Computed values

the addition RuO4(g) + NH3(g) → RuO2(NH2O)(OH)(g) was studied in transition-state theory with Eckart tunneling on ωB97M-V//ωB97X-D3(BJ) (remark: not checked against measurements; part of the path wasn't followed, so the barrier may be higher; may be far slower at low pressure), where its log₁₀ reaction probability per collision (100 °C, high-pressure limit) equals -14.6, its log₁₀ reaction probability per collision (200 °C, high-pressure limit) equals -12.3, its log₁₀ reaction probability per collision (300 °C, high-pressure limit) equals -10.8 and its log₁₀ reaction probability per collision (400 °C, high-pressure limit) equals -9.7. Within transition-state theory with Eckart tunneling on ωB97M-V//ωB97X-D3(BJ), the gas-phase abstraction Ru(PhEt)(chd) + CH3 → Ru(cyclo[C(CH2CH2)CHCHCHCHCH])(chd) + CH4 (PhEt: ethylbenzene, chd: 1,3-cyclohexadiene) (remark: not checked against measurements) is found to have a log₁₀ reaction probability per collision (100 °C, high-pressure limit) of -10.8, a log₁₀ reaction probability per collision (200 °C, high-pressure limit) of -9.7, a log₁₀ reaction probability per collision (300 °C, high-pressure limit) of -8.8 and a log₁₀ reaction probability per collision (400 °C, high-pressure limit) of -8.2. Within transition-state theory on r2SCAN+rVV10, the reaction MoO2Cl2 → MoO2Cl* + Cl* on clean ruthenium (0001) surface (1.01 nm² slab cell, gas phase at 10 Pa) (remark: this method missed its lab check on sticking probabilities; an upper limit; no saddle was found) is found to have a log10 γ (γ = reaction probability per collision) at 250 °C of 0.0. Within transition-state theory on r2SCAN+rVV10, the reaction O-H* + Hf(MeCp)2Me(OMe) → O-Hf(MeCp)2Me* + MeOH (Hf(MeCp)2Me(OMe) = methoxo(methyl)bis(methylcyclopentadienyl)hafnium) on a-MoO3 with 4.1 OH/nm² (Mo native oxide model) (1.46 nm² slab cell, gas phase at 10 Pa) (remark: this method missed its lab check on sticking probabilities; a lower, reacted state exists; an upper limit; from a constrained structure, not a true saddle; one patch of a glass that a learned potential made; with estimated vibrations) is found to have a log10 γ (γ = reaction probability per collision) at 250 °C of -0.2. the gas-phase protolysis Ir(EtCp)(cod) + N2H4 → Ir(NH2NH)(cod) + EtCpH (EtCpH: 1-ethylcyclopentadiene, cod: 1,5-cyclooctadiene) was studied in transition-state theory with Eckart tunneling on ωB97M-V//ωB97X-D3(BJ) (remark: this method missed its lab check on rates), where its log₁₀ reaction probability per collision (100 °C, high-pressure limit) equals -25.4, its log₁₀ reaction probability per collision (200 °C, high-pressure limit) equals -21.2, its log₁₀ reaction probability per collision (300 °C, high-pressure limit) equals -18.5 and its log₁₀ reaction probability per collision (400 °C, high-pressure limit) equals -16.5. Within transition-state theory on rev-vdW-DF2//r2SCAN+rVV10, the reaction [C2H3O2]* + Ru(PhEt)(Et-chd) → [C2H3O2]Ru(PhEt)* + Et-chd (Ru(PhEt)(Et-chd) = (1-ethyl-1,4-cyclohexadiene)(ethylbenzene)ruthenium) at a full inhibitor layer of acetic acid (bound by AcOH + NH2* → C2H3O2* + NH3; 4.3 per nm²) on amorphous Si3N4, surface groups: 4.3 NH2/nm² + 4.3 NH/nm² (1.16 nm² slab cell, gas phase at 10 Pa) (remark: not checked against measurements; from a constrained structure, not a true saddle; its edge-sharing tetrahedra may be unusually reactive; one patch of a glass that a learned potential made; the products lie above the transition state; the slab has a lower form; with estimated vibrations) is found to have a log10 γ (γ = reaction probability per collision) at 250 °C of -21.3. the gas-phase reaction MoOF4 + SiH(NH2)3 → MoH(O)F3 + SiF(NH2)3 (second reactant: a molecular model of a hydride on nitride; surface modeled: silicon nitride) was studied in transition-state theory with Eckart tunneling on ωB97M-V//ωB97X-D3(BJ) (remark: not checked against measurements; another of the model's groups binds in the highest saddle, which may lie too low), where its log₁₀ reaction probability per collision (100 °C, high-pressure limit) equals -10.3, its log₁₀ reaction probability per collision (200 °C, high-pressure limit) equals -9.6, its log₁₀ reaction probability per collision (300 °C, high-pressure limit) equals -9.2 and its log₁₀ reaction probability per collision (400 °C, high-pressure limit) equals -8.9. The reaction O-H* + SiMe2Cl2 → O-SiMe2Cl* + HCl (SiMe2Cl2 = dichlorodimethylsilane) on amorphous Al2O3 with 7.2×10¹⁴ OH/cm² (1.11 nm² slab cell, gas phase at 10 Pa) was studied in transition-state theory on ωB97M-V//r2SCAN+rVV10 (remark: r2SCAN+rVV10 missed its lab check on sticking probabilities; one patch of a glass that a learned potential made; the slab has a lower form), where its log10 γ (γ = reaction probability per collision) at 250 °C equals 0.0. Within transition-state theory on optB88-vdW//r2SCAN+rVV10, the reaction [C5H9O2]* + MoO2Cl2 → Cl* + [C5H9O2]MoO2Cl* at a full inhibitor layer of pivalic acid (bound by tBuCOOH → C5H9O2* + ½ H2; 3.9 per nm²) on TiN(100) (clean surface) (1.78 nm² slab cell, gas phase at 10 Pa) (remark: not checked against measurements; from a constrained structure, not a true saddle; its electronic state is in doubt; the reference layer relaxed to a lower form; with estimated vibrations) is found to have a log10 γ (γ = reaction probability per collision) at 400 °C of -27.9. the addition WO2Cl2(g) + CH3OH(g) → WO(CH3O)(OH)Cl2(g) was studied in transition-state theory with Eckart tunneling on ωB97M-V//ωB97X-D3(BJ) (remark: not checked against measurements; may be far slower at low pressure), where its log₁₀ reaction probability per collision (100 °C, high-pressure limit) equals -10.1, its log₁₀ reaction probability per collision (200 °C, high-pressure limit) equals -9.2, its log₁₀ reaction probability per collision (300 °C, high-pressure limit) equals -8.6 and its log₁₀ reaction probability per collision (400 °C, high-pressure limit) equals -8.1. The reaction O-H* + Ta(NtBu)(NMe2)3 → O-Ta(NtBu)(NMe2)2* + HNMe2 (Ta(NtBu)(NMe2)3 = (tert-butylimido)tris(dimethylamido)tantalum) on SiOCH model surface of methylated a-SiO2 (2.8 Si-CH3/nm², 1.4 OH/nm²) (1.45 nm² slab cell, gas phase at 10 Pa) was studied in transition-state theory on HSE06-D3(BJ)//r2SCAN+rVV10 (remark: r2SCAN+rVV10 missed its lab check on sticking probabilities; an upper limit; no saddle was found; one patch of a glass that a learned potential made; the slab may have a lower form), where its log10 γ (γ = reaction probability per collision) at 250 °C equals 0.0. Within transition-state theory with Eckart tunneling on ωB97M-V//ωB97X-D3(BJ), the gas-phase proton-transfer reaction SiH2Cl2 + HCl → SiHCl3 + H2 (remark: this method missed its lab check on rates) is found to have a log₁₀ reaction probability per collision (100 °C, high-pressure limit) of -25.2, a log₁₀ reaction probability per collision (200 °C, high-pressure limit) of -20.6, a log₁₀ reaction probability per collision (300 °C, high-pressure limit) of -17.6 and a log₁₀ reaction probability per collision (400 °C, high-pressure limit) of -15.5.